monoclinic AuCu₃Sn₄ in P2/m, no. 10, +0.5% biaxial strain in the (001) plane / PBEsol / distance from gold to the furthest atom in its first coordination sphere: 2.814 Å / ε_zz (z normal to the (001) plane): -0.663 %
monoclinic CoAuNi₂Si₄ in Pm, no. 6, -2% biaxial strain in the (001) plane / PBEsol / distance from gold to the furthest atom in its first coordination sphere: 2.792 Å / ε_zz (z normal to the (001) plane): 2.240 %
AuAgGa4 in Pmn21, +0.8% biaxial strain in the (010) plane / PBEsol / distance from gold to the furthest atom in its first coordination sphere: 2.925 Å / ε_zz (z normal to the (010) plane): -0.774 %
orthorhombic Sr₃Ca₃Au₂ZnHg in Amm2, no. 38, -2.4% biaxial strain in the (001) plane / PBEsol / distance from gold to the furthest atom in its first coordination sphere: 3.455 Å / ε_zz (z normal to the (001) plane): 2.565 %